Simulation summary

formula & case & method & remark & result \\
\hline
amorphous SiO2 surface bearing 4.1 OH groups per nm² & reaction O-Si(nPr)(OMe)2* + H2O → O-Si(nPr)(OH)(OMe)* + MeOH (co-reactant's ligand exchange; following O-H* + Si(nPr)(OMe)3 → O-Si(nPr)(OMe)2* + MeOH; the grafted Si is bonded to one O of the surface), 1.45 nm² slab cell & transition-state theory on rev-vdW-DF2//r2SCAN+rVV10 & r2SCAN+rVV10 missed its lab check on barriers; one patch of a glass that a learned potential made & log10 k_ads→TS (k in s⁻¹) at 300 °C 3.7; log10 k_ads→TS (k in s⁻¹) at 400 °C 4.8 \\
gaseous SbCl2I⁻ & doublet, anion of: dichloroiodoantimony & ωB97X-D3(BJ) & - & shortest Sb–Cl bond length (central atom to ligand) 2.364 angstrom; largest Sb–Cl separation between centre and ligand 2.551 angstrom; distance between the antimony and iodine atoms 2.952 angstrom; angle subtended at Sb by two Cl atoms 90 deg; narrowest Cl–Sb–I angle 91 deg; maximum Cl–Sb–I valence angle 178 deg \\